Formula  Symmetry  Case  Theory  Remark  Result
reaction Al(CH3)3* → Al(CH3)2* + CH3* on the Al/Sc termination of Al3Sc(111) precovered by N(CH3)2 at 4.3 per nm²  -  slab cell with a surface area of 1.16 nm²  rev-vdW-DF2  this method missed its lab check on clean surfaces' barriers; the saddle has no imaginary mode on a rigid slab; the layer rearranges into a higher form than its reference, and a lower one may exist; the barrier may be too low, as DFT didn't follow the whole path  reverse activation energy relative to the separately adsorbed products 1.34 eV; transition-state energy referenced to the vapour-phase reactant 0.36 eV
Ge (germanium)  -  substitutional N neighboring substitutional C, total spin moment of 0 μB in the -1 charge state and 1 μB in the -2 charge state, with a metastable structure in the -1 charge state  DD-r²SCAN  it has rearranged away from the named sites; one charge is never the lowest (negative U); depends on the cell's size; from an extrapolated curve; such barriers missed their lab check, and real ones can be far lower  classical thermal barrier for electron capture from the 1D configuration-coordinate model, starting charge state -1 0.20 eV
otherwise H-covered Si(001)-2×1  -  gain peak (mostly the antisymmetric deformation of CH3 bonded to Si) in the infrared difference spectrum (after less before, reacting groups only, field normal to the surface, 20 cm-1 line width) of the step SiH3CH3(g) → SiH2CH3* + H* (at the two atoms of one dimer (bare Ge and bare Ge)), 2.4 nm² cell  r²SCAN+rVV10  not checked against measurements; the product may have lower forms  IR intensity gain per cell, expressed as a single line of equal peak height 5.8 km/mol
orthorhombic HfO2 (hafnia)  Pca21, orthorhombic  Zr-for-Hf substitution neighboring a Si-for-Hf substitution, charge -1, spin 1/2, about C1 symmetry, nucleus: O with 1 Zr at 2.08 Å and 2 Hf at 2.08 to 2.19 Å, 2.56 Å from the atom with the most spin  r²SCAN on HSE06 geometries  the electron may be partly the host's own; in a test radical the isotropic part was over 25% off the all-electron value  isotropic hyperfine interaction with the oxygen-17 nucleus -27.0 MHz; anisotropic part b of the ¹⁷O hyperfine interaction (A∥ = a_iso + 2b) -3.27 MHz
SiO2(101) (α-cristobalite, 4.9 single silanols/nm²)  -  reaction O-Zr(C5H5)(OH)2* + H2O → O-Zr(OH)3* + CpH (co-reactant's ligand exchange; following O-H* + ZrCp(NMe2)3 → O-Zr(C5H5)(NMe2)2* + HNMe2 and then O-Zr(C5H5)(NMe2)2* + H2O → O-Zr(C5H5)(NMe2)(OH)* + HNMe2 and then O-Zr(C5H5)(NMe2)(OH)* + H2O → O-Zr(C5H5)(OH)2* + HNMe2; the grafted Zr is bonded to one O of the surface), A_cell = 1.63 nm²  r²SCAN+rVV10  -  E_HOMO − E_vac of the slab before the reaction step -6.55 eV; position of the initial slab's lowest empty electronic state relative to E_vac -1.64 eV; change in outward electric dipole moment per cell on forming the activated complex from the unreacted surface -0.26 e Å; transition-state Hirshfeld charge of the reacting zirconium atom 1.06 e
tetragonal Ta4N3  I4/mmm, tetragonal  K-for-Ta substitution, rocksalt superstructure with ordered vacancies, minimum over the inequivalent sites  optB86b-vdW on r²SCAN geometries  not checked against measurements  dissolution energy of K with elemental bulk K and Ta as reference states 3.47 eV
Mg,Nb-codoped polar orthorhombic HfO2 (Pca2₁) with 3.12% Mg and 6.25% Nb on the cation sites  -  zero stress, single Hf29Nb2MgO64 SQS cell, homogeneous polarization switching with polar and spacer layers interchanged  LDA  not checked against measurements; another path to the same state is lower  barrier height for polarization switching 122.0 meV per formula unit
gas-phase dissociative electron attachment e⁻ + CoCp(CO)(OH2) → Co(CO)(OH2)⁻ + Cp  -  -  r²SCAN-D4//ωB97X-D3(BJ)  not checked against measurements; a ground state's spin is unsure  thermochemical threshold at 0 K 2.44 eV
GaAlSb2  P-4m2  Rh on Al's site, an ordered alloy, with the pure elements as reservoirs  HSE06  a hybrid suits this metal reservoir poorly; not checked against measurements  formation energy at the VBM for charge state -1 2.06 eV; formation energy at the VBM for charge state -2 3.03 eV
a-InGaZnO4 at a low density of 4.75 g/cm³  -  In atom (neighbours O at 2.07, 2.11, 2.11, 2.18 and 2.27 Å; nearest metal Zn at 3.28 Å; 3.51 Å from the defect) at an O vacancy holding one H (charge 0; as H on metal; the missing O was bonded to 1 In and 3 Zn; nearest metals Zn at 1.8 Å, Zn at 1.9 Å, In at 2.1 Å, Zn at 2.3 Å and Zn at 3.4 Å)  r2SCAN  not checked against measurements; a learned potential made the glass; this method's Ga and In couplings were 30 to 70% too small in two measured radicals; the isotropic part lacks core polarization; this form is never the stable one in HSE06  isotropic hyperfine parameter a for In-115 48.8 MHz; smallest-magnitude principal value of the ¹¹⁵In hyperfine tensor 48.4 MHz; principal hyperfine parameter A_ii of ¹¹⁵In (second largest in magnitude) 48.5 MHz; ¹¹⁵In HFCC (largest-magnitude principal component) 49.6 MHz
gaseous Ru(CH3)2F3  -  -  ωB97M-V//ωB97X-D3(BJ)  -  doublet–quartet gap, E_doublet − E_quartet 24.4 kJ/mol
GaN (gallium(III) nitride)  -  Mg-for-Ga substitution neighboring a Fe-for-Ga substitution, lowest-energy configuration for each charge state  r2SCAN  not checked against measurements  defect relaxation volume in charge state -1 at E_F = E_VBM 3.7 Å^3; defect relaxation volume in charge state -1 at E_F = E_CBM -2.0 Å^3; strain derivative of the defect formation energy, dE_f/dε, for biaxial tension in the (001) plane, q = -1, E_F at the VBM -61 meV/%; strain derivative of the defect formation energy under uniaxial tension along [100], charge state -1, Fermi level at the VBM -20 meV/%
rhenium-doped R3m InGaZnO4 with a dopant concentration of 1.4×10²¹ cm⁻³ (11.1% of the zinc sites)  -  crystal with Ga and Zn in different layers, neutral dopants repeated periodically, lattice constants of the undoped crystal (r2SCAN), site symmetry 1, SOC excluded  r2SCAN  not checked against measurements; another form is close in energy, and other methods may prefer it  calculated mean position of the lowest impurity band in the majority spin channel within the gap above E_VBM 1.09 eV; calculated low-energy edge of the first majority-channel impurity band in the forbidden gap, referenced to the valence band edge 1.07 eV; calculated upper edge of the lowest majority-spin in-gap impurity band above the VBM 1.10 eV; occupation of the lowest majority-spin impurity-derived band between the VBM and CBM 100 %; Re site-projected fraction of the lowest majority-channel impurity band in the gap 70 %; share on Re's neighbours of the lowest majority-spin impurity band in the gap 16 %
gaseous Ni(O)H  -  name: hydridooxonickel  G0W0@ωB97X-D3(BJ)//ωB97X-D3(BJ)  not checked against measurements; a ground state's spin is unsure  binding energy of occupied level 13 counted down from the HOMO, degenerate levels counted once 15.4 eV; binding energy of occupied level 14 counted down from the HOMO, degenerate levels counted once 15.9 eV; binding energy of occupied level 15 counted down from the HOMO, degenerate levels counted once 27.8 eV; binding energy of occupied level 16 counted down from the HOMO, degenerate levels counted once 30.4 eV
bare monoclinic ZrO2(-111)  -  surface Zr atom (bonded to 6 O, and to F of the adsorbate; 1.1 Å below the adsorbate-free surface's top heavy atom; one of 2 alike) beside intact adsorbed hexafluorobutadiene, coverage 0.75 per nm²  r²SCAN+rVV10  at best metastable, as a reacted form is lower  Zr-O bond length (min) 2.05 Å; d_max(Zr–O) 2.26 Å; zirconium–fluorine bond distance to the adsorbate 2.51 Å
the aqueous cleavage of the Hf-O bond of Hf(OH)2F-OHf(OH)3 (a cluster model of HfO2) by H2O2 (keeping its O-O bond)  -  3 further explicit waters, etchant at 1 mol/L, an alternative to the lowest path found, a path on which the metal first binds the new group  LC-ωPBE-D3(BJ)/SMD//B3LYP-D4  this method missed its lab check; the metal has fewer neighbors than in many solids, so may react far more easily than its film; the metal may hold too few waters; ωB97M-V's barriers on metals are below measured ones; forms with a further bridge, which can be much lower, were left out  effective activation Gibbs energy at 25 °C (maximum rise above the lowest preceding minimum, reactants included) 69.2 kJ/mol
TiO2:Ta,Li (rutile, 3 Ta_Ti + 1 Li_Ti in 16 f.u.)  -  space group Cm, lowest-energy configuration sampled, fully relaxed at zero pressure, a ≤ b in the parent rutile frame  PBEsol  not checked against measurements; the rutile cell can't hold a distortion that may lower it  lattice parameter a 4.635 Å; lattice parameter b 4.635 Å; unit-cell edge length c 2.963 Å; V/f.u. 31.83 Å^3
bare Au(111)  -  ordered monolayer of the carboxylic acid C13H10O2 (R-COOH → RCOO* + ½ H2, R = biphenyl-4-yl), 4.58 molecules per nm², 2 per cell  optB88-vdW on rev-vdW-DF2 geometries  this kind of calculation missed its lab check; such changes were mostly too negative; noisy by about 0.05 eV; without the herringbone reconstruction  change in work function after coating (Δφ) -1.13 eV
single Ga atom adsorbed on clean InAs(110)  -  -  HSE06+D3(BJ)//r²SCAN+rVV10  the same calculation in r2SCAN+rVV10 missed its lab check on metal adatoms  adatom adsorption energy E_ads (gas-phase atom as zero, negative if bound) -2.005 eV
porous carbon-doped oxide (SiCOH) with a methyl-to-silicon ratio of 2:3 (Si27C18O45H54 supercell)  -  reaction Si-CH3 + CH3OH → Si-OCH3 + CH4 of one molecule with one Si-CH3 bond, lowest of all such bonds tested  PBE0-D3(BJ) on r²SCAN+rVV10 geometries  the same calculation in r2SCAN+rVV10 missed its lab check on reaction energies; the glass is a bond-switching model  overall reaction energy from the separated molecule and glass to the reacted glass and gaseous by-product (negative if exothermic) -1.18 eV
an O vacancy near the interface of SiO2 on the polar faces of 4H-SiC (model 3)  -  5.3 Å into the amorphous SiO2 from interface 1, the Si face, (0001), of 4H-SiC against SiO2, at a site bonded to 2 Si, Fermi level at the VBM of 4H-SiC, against O2 molecules  HSE06  one site in one model; not checked against measurements  formation energy (q = +1) 5.93 eV; formation energy (q = 0) 5.90 eV
α-aluminum oxide  R-3c, rhombohedral  interstitial Cu neighboring a Zn-for-Al substitution, charge +1, spin 1/2, about C1 symmetry, nucleus: Cu with 6 O at 1.95 to 2.09 Å, 1 Zn at 2.18 Å and 1 Al at 2.28 Å, part of the defect and with the most spin  HSE06  transition-metal guests' couplings missed their lab check; the orbital term is left out, and may be large  dipolar ⁶³Cu hyperfine coupling A_dip (A∥ = A_iso + 2A_dip) -277 MHz
one Cl atom on free-standing pristine monolayer 1H-MoS2  -  -  HSE06-D3(BJ) on r²SCAN+rVV10 geometries  barely checked against measurements  binding energy E_b at the lowest-energy site (with respect to the isolated atom, positive for binding) 0.80 eV; energy relative to ½ Cl2, at its deepest site 0.52 eV
elementary step CH3CH2OH* → CH3CHOH* + H* on C6H6-covered Mo(110) with 1.7 preadsorbed C6H6 per nm²  -  slab cell with a surface area of 1.75 nm²  RPBE//rev-vdW-DF2  not checked against measurements  reaction energy with each species adsorbed separately 0.00 eV
polar o-phase (Pca21) Hf0.5Zr0.5O2(001) with CoAl(110) top and bottom contacts shorted together  -  8 cation planes thick, ordered alloy, CsCl-type CoAl strained to fit the film, abrupt single-domain model, polarization counted from cubic fluorite, polarized from bottom to top, with one O vacancy in the outermost layer at the top interface, one per 79 Å², neutral cell  PBEsol on r²SCAN+rVV10 geometries  not checked against measurements; the electrode is strained by up to 6.9%; the defect may be spread over several sites  VFE (uncorrected, relative to O2 at 0 K) 3.94 eV
cubic RuSi (ruthenium monosilicide)  Pm-3m, cubic  vacancy-assisted Sc migration, replacing silicon, with a silicon-site vacancy as its partner  r2SCAN  not checked against measurements  solute–vacancy binding energy (positive = attractive) -0.12 eV
diffusion of the pair of substitutional Mo and a vacancy on Ti sites in bulk C54 TiSi2  -  -  RPBE  not checked against measurements  migration barrier E_m 4.86 eV
hydroxylated wurtzite ZnO(0001), with 5.6 bridging OH per nm²  -  C atom (in C4H10AlO; bonded to 3 H and Al) of the adsorbed product of the step O-H* + AlMe2(OiPr) → O-AlMe(OiPr)* + CH4, coverage 0.92 per nm²  r²SCAN+rVV10  the slab has an unscreened polarization field; the product may have lower forms  C-H bond length (min) 1.09 Å; d_max(C–H) 1.10 Å; carbon–aluminum bond length 1.96 Å; height h above the top non-H atom of the adsorbate-free slab 3.1 Å
SiClN(CH3)2 adsorbed on Sc/Si-terminated ScSi(010) (axes c < a < b)  -  -  RPBE//rev-vdW-DF2  the same calculation in rev-vdW-DF2 missed its lab check; some starts fell apart, so it may be short-lived  formation energy with respect to gaseous CH4, NH3, SiH4, HCl and H2 1.07 eV
gaseous CoCp(C2Me2)(CO)⁺  -  doublet, cation of: (2-butyne)(carbonyl)(cyclopentadienyl)cobalt  PBE0-D3(BJ)//ωB97X-D3(BJ)  -  electronic spin-state splitting E_quartet − E_doublet 0.55 eV
the aqueous cleavage of the Si-N bond of Si(OSiH3)2(NH2)-NHSiH3 (a cluster model of silicon oxynitride) by H2PO4⁻  -  3 further explicit waters, etchant at 1 mol/L, an alternative to the lowest path found, associative path  ωB97M-V/SMD//B3LYP-D4  this method missed its lab check; ωB97M-V's Si-N barriers are far below those from measured etch rates  effective activation Gibbs energy at 25 °C (maximum rise above the lowest preceding minimum, reactants included) 41.6 kJ/mol
O vacancy in the near-interface region of SiO2 on polar-face Al0.25Ga0.75N  -  Al0.25Ga0.75N(000-1)/a-SiO2, N face, interface 2, 1.4 Å into a-SiO2, site coordinated by 2 Si  HSE06  one site in one model; a metastable level; not converged with the cell's size; this method missed its lab check  vertical trap level above E_V of Al0.25Ga0.75N, charge state +2 → +1 3.89 eV; E(q = +1, geometry of q = +2) − E(q = +1, relaxed geometry) 1.34 eV; vertical trap level above E_V of Al0.25Ga0.75N, charge state +1 → +2 0.87 eV; E(q = +2, geometry of q = +1) − E(q = +2, relaxed geometry) 1.69 eV; 1D configuration coordinate offset ΔQ, charge states +2/+1 3.6 amu^½ Å